1. rocksalt indium nitride [Fm-3m, cubic]: LDA longitudinal speed of sound in a polycrystal 6.157 km/s, transverse speed of sound in a polycrystal 3.560 km/s, elastic Debye temperature 507.9 K; vs experiment: InN (wurtzite, P63mc): Debye temperature 660 K (calorimetric, calorimetry)
2. ordered Mg0.4Cd0.6Se [Cm, monoclinic], point defect Sb_{Se} (site 1 of 5), 1/15 substitution: r2SCAN+D3(BJ) net spin moment of the cell 1 μB, largest spin moment on one atom 0.304 μB
3. ScRu4Sn6 (100) [I-42m, tetragonal], slab thickness = 10.2 Å: BEEF-vdW (remark: doubtful: it includes the strain energy of another functional's geometry) surface energy 1.43 J/m²
4. ordered In0.2Ga0.8As0.2Sb0.8 (11-20) [R3m, rhombohedral], slab thickness = 4.3 Å: LDA calculated smallest direct gap 1.416 eV
5. Ba2SrTi3O9 [Cmm2, orthorhombic], point defect V_{O} (q = 0) (site 4 of 4), supercell size: 30 atoms: TASK net spin moment of the cell 2 μB, largest spin moment on one atom 0.344 μB
6. BaMgPdZn [R3m, rhombohedral], point defect In_{Mg}, 1/8 substitution: r2SCAN+D3(BJ) substitution energy -0.36 eV
7. RhAl3 [P42/mnm, tetragonal], point defect Fe_{Rh}, 1/8 substitution: HSE06 substitution energy 2.90 eV
8. V2Ir3Zn [P4/mmm, tetragonal], point defect Al_{Zn}, 1/4 substitution: MS0 density of states within about 0.4 eV of the Fermi level 0.794 states/eV per atom
9. Mg2CuAs2O8 [P-1, triclinic]: PBEsol+D3(BJ) (remark: doubtful) calculated widest gap near the Fermi level 1.679 eV
10. RhCo8 [I4/mmm], neutral Co vacancy (next to 11 Co and 1 Rh), 27-atom cell: HSE06 (remark: doubtful: the cells may be in different spin or electronic states, so their differences needn't come from the stated change) density of states within about 0.4 eV of the Fermi level 0.346 states/eV per atom, spin polarisation near the Fermi level -31.16 %, net spin moment of the cell 47.28 μB, largest spin moment on one atom 2.157 μB
11. YRuAl11 [C2/m, monoclinic], point defect Sc_{Y}, 1/4 substitution: r²SCAN substitution energy 0.78 eV
12. Ga3AlSiO8 [Cm, monoclinic], point defect Cl_{O} (site 2 of 8), 1/16 substitution: SevenNet-0 (machine-learned potential) substitution energy 4.32 eV
13. PdCuSn2 (11-20) [P-3m1, trigonal], slab thickness = 4.1 Å: N12 calculated band gap 0.00 eV
14. Ca2FeO3Br [P4/nmm]: rVV10 (remark: not the ground state) volume 15.7 Å³ per atom
15. MgY2Te4 [C2/m], (010) surface, 4.3 Å film: LDA ionization energy 6.00 eV
16. TaRhAl2 (110) [P4/mmm, tetragonal], slab thickness = 8.3 Å: HSE06 (remark: doubtful: it includes the strain energy of another functional's geometry) surface energy 2.17 J/m²
17. FrYO2 (11-20) [P63/mmc, hexagonal], slab thickness = 3.5 Å: r2SCAN+D3(BJ) ionization energy 4.01 eV
18. K2YBiS4 [P2/m, monoclinic], point defect Y_{Bi} (q = 0), relative to the pure elements, supercell of 32 atoms: r²SCAN formation energy -5.05 eV
19. ordered BaMg0.5Zn1.5Ga2 [C222, orthorhombic]: r²SCAN lattice constant a 6.385 Å, lattice constant b 6.407 Å, lattice constant c 11.19 Å
20. Sr2Ag2In (100) [C2/c, monoclinic], slab thickness = 10.3 Å: r²SCAN mean distance to the nearest neighbour 2.982 Å, distance between the film's outermost nuclei 8.380 Å, shortest distance between two atoms 2.821 Å
21. Ti5Nb5Si6 [Cm, monoclinic], point defect V_{Nb} (q = 0) (next to 6 Nb, 5 Si and 4 Ti), supercell size: 48 atoms: MGGAC density of states within about 0.4 eV of the Fermi level 0.678 states/eV per atom
22. ordered RbNa0.5Li0.5Te [P-4m2, tetragonal], point defect Na_{Li} (q = 0), supercell size: 24 atoms: HSE06 calculated widest gap near the Fermi level 2.917 eV, calculated gap between filled and empty levels 2.917 eV
23. Ca5Se4Te [I4/m], (001) surface, 11.9 Å film: r²SCAN electron affinity 2.47 eV
24. InTeS [Cmcm]: LDA formation energy -0.41 eV per atom
25. Pb4HgSe5 [C2/m]: MACE-MPA-0 (machine-learned potential) formation energy -0.46 eV per atom
26. HfPd2P2 (11-20) [P-3m1, trigonal], slab thickness = 5.8 Å: HSE06 work function 4.78 eV
27. BaAu3Ge, slab model of the (100) surface, ~12 Å thick, indexed on the ordered crystal's axes, outermost Au replaced by Zn: HSE06 work function 3.67 eV
28. WSnS2Se2, point defect Te_{Se} (2-fold site) in a sheet, 8.33% Te-doped: r²SCAN (remark: doubtful) work function 5.83 eV
29. Sc3Ni7B2 [C2/m, monoclinic], point defect V_{Sc} (q = 0) (16-fold site), relative to the pure elements, supercell of 36 atoms: r²SCAN formation energy 1.86 eV
30. AlB2P2As [I-4m2]: MVS hole mass (harmonic mean over directions) 0.289 m_e
31. SrAlNbO5 [C2/c, monoclinic], point defect Sn_{Nb}, 1/4 substitution: DD-RSH-CAM net spin moment of the cell 1 μB
32. In4Ga3N7 [I-4m2, tetragonal], point defect C_{N} (site 1 of 4), 7.14% C-doped: AM05 (remark: doubtful) net spin moment of the cell 0.222 μB, largest spin moment on one atom 0.090 μB